Computed values

With LDA, we obtain for neutral Co_Ta in TaWCo₃Cu [R3m, No. 160] (supercell size: 24 atoms) a density of states within about 0.4 eV of the Fermi level of 1.343 states/eV per atom, a spin polarisation near the Fermi level of -5.38 % and a largest spin moment on one atom of 0.694 μB.
Calculations on a neutral C vacancy (next to 6 Hf) in Al4Hf2C5 [R-3m] (33-atom cell) with PW91 yield a density of states within about 0.4 eV of the Fermi level of 0.162 states/eV per atom.
With LDA, we obtain for CuAl7 [C2/m] (under -3.6% of biaxial strain in the (001) plane ({111} on the underlying cubic axes)) a density of states within about 0.4 eV of the Fermi level of 0.354 states/eV per atom.
Calculations on neutral V_Nb in NbMoS₄ [R3m, No. 160] (supercell size: 24 atoms) with vdW-DF-cx yield a density of states within about 0.4 eV of the Fermi level of 0.281 states/eV per atom.
Calculations on Ca_Y in YRu₂Si₂ [I4/mmm, No. 139] (1/5 substitution) with PBEsol yield a density of states within about 0.4 eV of the Fermi level of 0.497 states/eV per atom.
With r2SCAN+rVV10, we obtain for ordered Pt₂Ge₀.₂₅Si₀.₇₅ [C2/m, No. 12] a density of states within about 0.4 eV of the Fermi level of 0.248 states/eV per atom.
With PBE, we obtain for MnVFe₂Co₂Si₂ [P-4m2, No. 115] a density of states within about 0.4 eV of the Fermi level of 0.546 states/eV per atom, a spin polarisation near the Fermi level of 72.33 %, a largest spin moment on one atom of 2.839 μB and an energy of mixing from VFeCoSi and MnFeCoSi in the F-43m structure of -13.18 meV/atom.
With PBEsol, we obtain for Zn_Al in LuAl₃ [P6₃/mmc, No. 194] (1/18 substitution) a density of states within about 0.4 eV of the Fermi level of 0.379 states/eV per atom.
With PBEsol, we obtain for Hf₃CoNiSi₃ [Cmc2₁, No. 36] a density of states within about 0.4 eV of the Fermi level of 0.613 states/eV per atom and an energy of mixing from Hf3Co2Si3 and Hf3Ni2Si3 in the Cmcm structure of 2.557 meV/atom.
With PBE, we obtain for Ti₆V₃WSi₆ [P312, No. 149] (remark: doubtful: the average over energy may be far from the value at the Fermi level itself, and can even change the other way) a density of states within about 0.4 eV of the Fermi level of 0.710 states/eV per atom.
With rVV10, we obtain for Cl_S in orthorhombic PdS₂ (1/16 substitution) a density of states within about 0.4 eV of the Fermi level of 0.258 states/eV per atom.
Calculations on Nb_Hf in HfMoC₂ [P-3m1, No. 164] (1/9 substitution) with r2SCAN yield a density of states within about 0.4 eV of the Fermi level of 0.385 states/eV per atom.